La3O7Te in Cmcm | DFT (r2SCAN) | reflectance (450 nm): 18 % | reflectance (550 nm): 14 % | reflectance (633 nm): 13 % | reflectance (650 nm): 13 %
NaScTe4 in P4/nbm | r2SCAN+rVV10 | volume: 29 Å³ per atom
Fe4HfSn in F-43m | DFT (r2SCAN) | sizes of spin moments (with spin-orbit coupling, Hf): 0.55 μB | sizes of spin moments (with spin-orbit coupling, Fe): 2.71 μB | net spin moment (with spin-orbit coupling): 9.52 μB per formula unit
GaGe2MgSr in I-4m2 | DFT (r2SCAN) | field gradient Vzz (Sr): 3.01 ×10²¹ V/m² | field gradient's asymmetry (Sr): 0.00 | quadrupole coupling size (Sr): 22.2 MHz | highest NQR line (Sr): 3.71 MHz | field gradient Vzz (Mg): -0.47 ×10²¹ V/m² | field gradient's asymmetry (Mg): 0.00
CdTe in R-3m | r2SCAN+rVV10 (remark: elastically unstable) | density: 5.41 g/cm³ [measured: CdTe (zincblende, F-43m): density 5.87 g/cm³]
BaRhAs2 in Fmm2 | DFT (r2SCAN) | colour CIELAB (L*): 70 | colour CIELAB (a*): -2 | colour CIELAB (b*): 3 | colour CIELAB (C*): 4
S3SrY2 in P-3m1 | DFT (r2SCAN) | nearest neighbours (Y–S): 2.75 Å | nearest neighbours (Sr–S): 2.95 Å
Cs2Ge3O9Sn in P63/m | DFT (r2SCAN) | mean electron mass: 0.39 electron masses
Ca2Ga5Pt3 in Ibam | DFT (r2SCAN) | absorption of a small sphere in water (400 to 700 nm): 21 μm²/μm³ | absorption of a small sphere in water (700 to 1350 nm): 5.4 μm²/μm³
Fe4P12Sm in Im-3 | DFT (r2SCAN) | reflectance (450 nm): 46 % | reflectance (550 nm): 46 % | reflectance (633 nm): 47 % | reflectance (650 nm): 48 %
Cl6LiW in P1 | r2SCAN+U+rVV10 | net moment: 0.1 μB per atom
Li4FeTeO6 in C2 | r2SCAN+U | energy above hull: 31 meV/atom | density: 4.48 g/cm³ | formation energy with spin-orbit coupling: -1.900 eV/atom
FeSb in Pmma, 121Sb Mössbauer spectrum | r2SCAN+rVV10 | mean isomer shift against InSb: -2.36 mm/s
InTe3Y in Ama2 | r2SCAN+rVV10 | electron mass (along a): 0.26 m_e | electron mass (along c): 0.31 m_e | electron mass (along b): 1.1 m_e
InPd4Pt4 in I4/mmm | DFT (r2SCAN) | interband ε2 (0.5 eV): 120 | interband ε2 (0.75 eV): 72 | interband ε2 (1 eV): 50 | interband ε2 (1.25 eV): 35 | interband ε2 (1.5 eV): 26 | interband ε2 (2 eV): 18
Ta3CrAl2C in Fd-3m | DFT (r2SCAN) | nearest neighbours (Ta–C): 2.21 Å | nearest neighbours (Cr–Al): 2.54 Å